Calculated properties

Q: What does LAK on r2SCAN geometries give for a Zn atom (bonded to 4 O; 2.64 Å from the defect) at an O vacancy with one H 2.3 Å away (charge -1; as H on metal; the missing O was bonded to 1 In and 4 Zn; the metals nearest to the vacant site are Zn at 1.5 Å, Zn at 1.7 Å, Zn at 2.0 Å, Zn at 2.4 Å and In at 2.4 Å) in amorphous oxide of In and Zn in the atomic ratio 1:5 (remark: such values missed their lab check; a learned potential made the glass; it may ionize in a larger cell; metals trap two of the electrons, and in HSE06 such forms are almost never as stable as charge +1; the sign means little, as η is near 1)?
A: The C_Q(⁶⁷Zn) is 18.6 MHz.

Task: estimate the PBEsol on rescaled r2SCAN geometries result for cleavage along a (111) plane doped with Se at Ir sites in Ir (Fm-3m) (Se coverage 3.91 atoms nm⁻² or 1 per 4 primitive 1×1 cells, no net cell charge, cleavage through a 2.22 Å interlayer gap) (remark: not checked against measurements).
Answer: relaxed W$_{sep}$ (total for the two surfaces) 3.79 J m-2

Q: What does DFT-r2SCAN give for Sc on the Si sublattice at the C-terminated core of the Frank partial dislocation of vacancy character in SiC (P6$_3$mc) (4H polytype, b = 1/4[0001], line direction ⟨11-20⟩, fault plane (0001), lowest-energy core found, one defect every 12.3 Å along the line) (remark: not checked against measurements)?
A: The ε(+1/0) − E$_{VBM}$,bulk at the core is 0.90 eV, the ε(0/-1) − E$_{VBM}$,bulk at the core is 1.14 eV and the (0/-1) transition level above the bulk valence band maximum for the defect in bulk material is 0.24 eV.

Task: estimate the HSE06 on r2SCAN+rVV10 geometries result for (Al,V)-codoped HfO$_2$ in the non-polar Pbcn phase, with Al on 6.25% and V on 6.25% of cation sites (stress-free, Hf$_{28}$Al$_2$V$_2$O$_{64}$ SQS supercell, one configuration) (remark: not checked against measurements).
Answer: E$_{HOMO}$ − E$_{HOMO}$(polar Pca2_1 phase), anion-aligned -0.18 eV and conduction band minimum relative to that of the polar Pca21 phase (aligned at the anions) -0.03 eV

Task: estimate the r2SCAN+rVV10 result for the etch step *Zn + *SH + HI(g) → *Zn-I + H2S(g) (HI turning SH into H2S) on zinc-blende ZnS(110) with H$_2$S at 1:1 to the top-layer Zn, one third of it dissociated into SH and H (A = 1.22 nm² per surface cell) (remark: not checked against measurements).
Answer: reaction energy ΔE = E(separated products) − E(separated reactants) -0.68 eV, overall reaction energy at the most favorable site found, separated reactants to separated products -0.70 eV and reaction energy to the adsorbed products, referenced to the separated reactants, excluding desorption -0.22 eV

Q: What does PBEsol on r2SCAN geometries give for Rh impurity in intermetallic Ni$_2$Al$_3$ (P-3m1) (chemical potentials bounded by the elemental phases or spontaneous vacancy formation, competing compounds not considered) (remark: the same calculation in r2SCAN missed its lab check; this route is in doubt)?
A: The Q (V_Al mechanism, equilibrium, Ni-rich, from the most stable site) is 3.62 eV and the equilibrium activation energy for diffusion by the Al vacancy mechanism, relative to its most stable site (Al-rich limit) is 7.24 eV.

Q: What does LC-ωPBE give for C_3≡C• dangling bond near the interface of SiO$_2$ on diamond(111) (0.7 Å into the diamond from interface 1, total charge 0, reaction: C• + H2 → C-H + H) (remark: one path at one site in one model; not checked against measurements)?
A: The E$_{IS}$ relative to neutral DB + H$_2$(g) is 0.10 eV, the energy of the transition state with respect to the neutral dangling bond plus free H$_2$ is 0.72 eV, the relative energy of the final state (zero: separated neutral dangling bond and H$_2$ gas molecule) is -0.01 eV and the reaction energy from isolated reactants to isolated products is -0.07 eV.

Q: What does r2SCAN+rVV10//rev-vdW-DF2 give for AlH(CH$_3$) on θ-CuAl$_2$(001), Al-terminated, precovered with dmap at 2.2 nm⁻² (1.83 nm² cell, dmap: 1-dimethylamino-2-propoxide) (remark: the same calculation in rev-vdW-DF2 missed its lab check on clean surfaces; the surface itself rearranges)?
A: The formation energy with respect to solid Al and gas-phase CH$_4$ is -0.14 eV.

Task: estimate the BEEF-vdW on rescaled rev-vdW-DF2 geometries result for Mo(111) with one Mo atom 5.2 Å below the surface replaced by Ta (remark: the same calculation in rev-vdW-DF2 missed its lab check on pure metals).
Answer: substitution energy of Ta for Mo relative to bulk Ta and bulk Mo -0.37 eV

Task: estimate the DFT-HSE06 result for Si replacing Al neighboring S replacing N (Si$_\text{Al}$–S$_\text{N}$) in AlN (aluminum nitride) (charge +1, spin 1/2, about Cs symmetry, nucleus: Al with 4 N at 1.88 to 1.91 Å, 3.17 Å from the atom with the most spin, mean of 2 alike).
Answer: ²⁷Al quadrupolar coupling constant 2.34 MHz, nuclear quadrupole coupling asymmetry η 0.73, atomic spin population (Voronoi partitioning) 0.011 electrons, atomic s spin population ρ$_s$ (PAW sphere) 0.002 electrons, p-orbital spin population in the atom's PAW sphere 0.003 electrons and integrated d spin density inside the atomic PAW sphere 0.001 electrons

Q: What does HISS give for O vacancy in the vicinity of the a-In$_2$O$_3$/a-HfO$_2$ interface (a-HfO$_2$ side, 5.4 Å from interface 1, site with 2 Hf nearest neighbors) (remark: one site in one model; one charge is only metastable; a nearby site is lower; a lower state of another sort isn't counted; not converged with the cell's size; a lower structure may be missing; the same calculation in HSE06 missed its lab check)?
A: The (+2/+1) charge transition level above the a-In$_2$O$_3$ VBM is 4.09 eV and the (+2/0) charge transition level above the a-In$_2$O$_3$ VBM is 3.79 eV.

Q: What does DFT-r2SCAN give for an O atom (neighbours In at 2.08 Å (which has 5 O), In at 2.14 Å (6 O), In at 2.21 Å (6 O), In at 2.30 Å (6 O)) in amorphous oxide of In and Zn in the atomic ratio 5:1 (quenched structure 5, no defects) (remark: not checked against measurements; a learned potential made the glass)?
A: The O 1s binding energy shift in the initial-state approximation, relative to the O mean in the pristine film is 0.18 eV.

Q: What does DFT-HSE06 give for Cu replacing Sn (Cu$_\text{Sn}$) in tetragonal rutile SnO$_2$ (charge 0, spin 3/2, about C2v symmetry, nucleus: O with 1 Cu at 2.08 Å and 2 Sn at 2.22 Å, 2.08 Å from the atom with the most spin) (remark: the ground state is unsure)?
A: The p-orbital spin population in the atom's PAW sphere is 0.772 electrons.

Task: estimate the DFT (LDA) result for polar orthorhombic (Pca21) HfO2 with Sc on 6.25% of the cation sites and H on 3.12% of the anion sites (stress-free, one quasi-random Hf30Sc2O62H2 cell, uniform polarization reversal with oxygen crossing the cation planes, through Pbcm) (remark: not checked against measurements).
Answer: total energy change on polarization reversal with the dopant configuration frozen -0.1 meV per formula unit and ½ΔP on switching, c-axis component 66.2 μC/cm2

Q: What does DFT-r2SCAN give for a Ge vacancy near the interface of pseudomorphic Si on Si0.75Ge0.25(001) (7.5 Å into Si$_{0.75}$Ge$_{0.25}$ from interface no. 1, site having 2 Ge and 2 Si atoms as bonding partners) (remark: one site in one model; includes a wider rearrangement of the stack; the same calculation in HSE06 missed its lab check)?
A: The thermodynamic charge transition level ε(0/-1) referenced to the Si$_{0.75}$Ge$_{0.25}$ valence band maximum is 0.30 eV.

Task: estimate the BEEF-vdW on rescaled rev-vdW-DF2 geometries result for the Zr_Al defect in the topmost plane of the Al-terminated (110) surface of Al$_3$Ti (remark: the same calculation in rev-vdW-DF2 missed its lab check on pure metals).
Answer: substitution energy of Zr for Al relative to bulk Zr and bulk Al 1.02 eV and solute segregation energy (zero at the corresponding site 5.4 Å deep, negative where this site is more stable) -0.23 eV

Q: What does CCSD(T)//ωB97X-D3(BJ) give for the gas-phase dissociative electron attachment e⁻ + Co(CO)(NO)(NCMe) → Co(NO)(NCMe)⁻ + CO (NCMe: acetonitrile) (remark: not checked against measurements; some of this molecule's thresholds have a large triples correction)?
A: The thermodynamic threshold energy at 0 K is 0.35 eV.

Task: estimate the DFT-HSE06 result for a C vacancy near the nitrided SiO$_2$/4H-SiC interfaces on both polar faces (3.2 Å into the 4H-SiC from interface 2, the C face, (000-1), of 4H-SiC against nitrided SiO2, at a site bonded to 4 Si) (remark: one site in one model; includes a wider rearrangement of the stack; the carrier is trapped on other atoms nearby; involves a charge that breaks a bond of the interface's own; this method missed its lab check).
Answer: ε$_{vert}$(+1 → 0) − E$_{VBM}$ of 4H-SiC 1.95 eV, structural relaxation energy after vertical charging, q = +1 to q = 0 0.68 eV, ε$_{vert}$(0 → +1) − E$_{VBM}$ of 4H-SiC 0.62 eV, structural relaxation energy after vertical charging, q = 0 to q = +1 0.65 eV and mass-weighted displacement ΔQ between charge states +1 and 0 1.9 amu^½ Å

Q: What does LAK on r2SCAN geometries give for a Zn atom (bonded to 4 O; 3.97 Å from the defect) at an O vacancy holding one H (charge +1; as H on metal; the missing O was bonded to 2 Ga and 1 Zn; nearest metals Zn at 1.6 Å, Ga at 1.7 Å, Ga at 3.1 Å, Ga at 3.1 Å and Ga at 3.3 Å) in a-In–Ga–Zn–O with cation ratio In:Ga:Zn = 1:4:1 (remark: such values missed their lab check; a learned potential made the glass)?
A: The C_Q(⁶⁷Zn) is 23.1 MHz.

Task: estimate the DD-RSH-CAM result for Br on O's site in cubic Sc2O3 (Ia-3) (remark: the host's gap may be too wide; this method missed its lab check).
Answer: E(+2/+1) - E$_{VBM}$ 1.55 eV, E$_{CBM}$ - E(+2/+1) 5.72 eV, E(+1/0) - E$_{VBM}$ 5.95 eV, E$_{CBM}$ - E(+1/0) 1.33 eV, E(0/-1) - E$_{VBM}$ 6.30 eV and E$_{CBM}$ - E(0/-1) 0.98 eV

Q: What does r2SCAN+rVV10 give for an N atom (bonded to 2 C and Zr) of intact adsorbed ZrCp(NMe2)3 on dried amorphous SiO2, with strained, exposed Si and 1.4 free OH per nm² (coverage 0.69 per nm²) (remark: one small patch, and a learned potential made the glass; the surface is metastable, as it has a lower form; partly dissociated, with a bond stretched by over 18%; at best metastable, as a reacted form is lower)?
A: The d_N-C is 1.45 Å, the d_N-Zr is 2.04 Å and the vertical offset Δz from the highest non-H atom of the pre-adsorption surface is 2.5 Å.

Q: What does DFT-r2SCAN give for the P-on-Al substitutional defect at a CsCl-type NiAl Σ5 (210)[001] symmetric tilt CSL boundary (areal solute density 1.36 atoms/nm²) (remark: not checked against measurements)?
A: The E$_{seg}$ at the most stable site vs. the same site type in bulk NiAl (negative if bound) is -1.06 eV.

Task: estimate the r2SCAN+rVV10 result for the reaction Ti-O + H2S → Ti-SH + H-O of one molecule with one Ti-O bond in TiO$_2$ in the amorphous state (at the transition state for one representative 2.17 Å Ti–O bond, attacked Ti coordinated by 6 O, leaving O by 3 Ti at 102° and 112° to that bond) (remark: a learned potential made the glass; other bonds change too; the attacked bond doesn't fully break).
Answer: q$_{Bader}$(attacked Ti) 2.24 e, net Bader charge on the departing O -1.20 e, q$_{Bader}$(S of the molecule) -0.33 e and QTAIM charge of the transferred H atom 0.36 e

Q: What does DFT-r2SCAN give for an O atom (bonded to 2 In, 1 Ga and 1 Zn; 3.57 Å from the defect) at interstitial H (charge -1; as a hydroxyl; nearest metals Zn at 2.6 Å, In at 2.9 Å, In at 2.9 Å, Ga at 3.0 Å and In at 3.1 Å) in amorphous In-Ga-Zn oxide (In:Ga:Zn = 3:1:1) (remark: such values missed their lab check; a learned potential made the glass; it may ionize in a larger cell; metals trap two of the electrons, and in HSE06 such forms are almost never as stable as charge +1)?
A: The C_Q(¹⁷O) is -2.29 MHz and the asymmetry parameter of the nuclear quadrupole interaction is 0.23.